DFT results

Formula	Space group	Case	Method	Remark	Result
Sr2Rh4BiSb3	C222	substitutional tin impurity at the antimony site (5-fold site), 1 of 9 replaced	optB86b-vdW	doubtful: it includes the strain energy of another functional's geometry	substitution energy 0.18 eV
L12 FePd3	Pm-3m	substitutional copper impurity at the palladium site, 1 of 24 replaced	HSE06	-	DOS near E_F (about ±0.4 eV) 0.350 states/eV per atom; spin polarization near the Fermi level -21.89 %; total spin moment per cell 36.19 Bohr magnetons; maximum local spin moment 3.833 Bohr magnetons
HfTi2SiC4	P3m1	-	PET-MAD-S 1.6 (machine-learned potential)	-	shear modulus (VRH average) 58.03 GPa; VRH Young's modulus 155.7 GPa; elastic stiffness c11 255.4 GPa; elastic stiffness c12 115.2 GPa; elastic stiffness c13 133.9 GPa; elastic stiffness c33 204.2 GPa
ZrMnPt2	P4/mmm	neutral zirconium vacancy defect, 32-atom cell, μ_i = μ_i(pure element)	r2SCAN+rVV10	doubtful: it includes the strain energy of another functional's geometry	defect formation enthalpy ΔH_f 2.32 eV